1. SrW6O12 in R-3: DFT (r2SCAN) net magnetic moment μ 0.00 μ_B/atom
2. T′-La2CuO4 in I4/mmm, (101) surface: r2SCAN+U+rVV10 surface energy per unit area 1.22 J m⁻²
3. Ba$_{4}$As$_{2}$Te in No. 122: hybrid DFT (HSE06) calculated electronic band gap 1.76 eV
4. ErMgAg in No. 189: DFT (r2SCAN) bulk modulus B 65 GPa
5. LiY2AgTe4 in P21, neutral Te vacancy, Te-rich: r2SCAN+rVV10 E$_{f}$ 3.03 eV
6. Ge2Si in P42/ncm: hybrid DFT (HSE06) calculated E$_{g}$^dir 2.07 eV, bandgap calculated with spin–orbit coupling (SOC) 1.26 eV
7. LaCuOS in No. 129, (1 0 0) surface plane: DFT (r2SCAN) surface energy per unit area 0.83 J m⁻²
8. Sr$_{2}$NiF$_{6}$ in No. 147: r2SCAN+U+rVV10 (remark: the magnetic order is undecided) net magnetic moment μ 0.22 μ_B/atom
9. Zr$_{32}$N$_{43}$ in No. 12: DFT (r2SCAN) crystal density 5.84 g cm⁻³, energy above the lowest-energy combination of other phases 38 meV atom⁻¹, cohesion energy 6.93 eV/atom, density of states at the Fermi energy 0.07 per eV per atom
10. YAl$_{3}$C$_{3}$ in No. 62: r2SCAN+rVV10 bulk modulus B 168 GPa
11. HfGeO$_{4}$ in No. 14, (0 1 1) surface plane: DFT (r2SCAN) surface energy per unit area 1.22 J m⁻²
12. NaAgAl2O4 in P-3m1: r2SCAN+rVV10 ΔE$_{f}$ -2.53 eV/atom
13. AuRhS$_{2}$ in No. 166, (01$\bar{1}$2) surface plane: r2SCAN+rVV10 ionisation energy 5.72 eV
14. θ-TaN in P-6m2, (10-10) surface, slab: large: DFT (r2SCAN) r²SCAN adsorption energy of H -1.35 eV, r²SCAN adsorption energy of N -1.71 eV, hydrogen adsorption energy minus nitrogen adsorption energy with the r2SCAN meta-GGA functional 0.36 eV
15. NiP$_{3}$ in No. 204, compare: mixture: DFT-LDA calculated LDA band gap 0.00 eV
16. Ba$_{3}$Ge$_{2}$H$_{2}$O$_{6}$ in No. 166: r2SCAN+rVV10 elastic shear modulus 32 GPa, Young modulus 84 GPa
17. CaHf$_{15}$O$_{31}$ in No. 1: DFT (r2SCAN) bulk modulus B 187 GPa
18. CsSc$_{3}$Te$_{4}$ in No. 164: r2SCAN+rVV10 ΔE$_{f}$ -1.42 eV/atom
19. Ca$_{10}$As$_{2}$S$_{7}$ in No. 12: DFT (r2SCAN) ΔE$_{f}$ -2.15 eV/atom
20. TaMoSe in P4/nmm: optB86b-vdW crystal density 10.74 g cm⁻³, density of states at the Fermi energy 0.593 per eV per atom
21. SrHo$_{2}$Te$_{4}$ in No. 62: r2SCAN+rVV10 cell volume per atom 33.6 Å³/atom
22. MgHf$_{3}$N in No. 63: DFT (r2SCAN) crystal density 10.73 g cm⁻³, energy above the lowest-energy combination of other phases 99 meV atom⁻¹, cohesion energy 5.86 eV/atom, density of states at the Fermi energy 0.52 per eV per atom
23. CsTa10Nb4W12S4 in P4/mmm, No. 123: DFT (r2SCAN) net magnetic moment μ 0.00 μ_B/atom
24. TlCu$_{12}$In$_{6}$Al$_{5}$S$_{24}$ in No. 1: r2SCANh ΔE$_{f}$ -0.79 eV/atom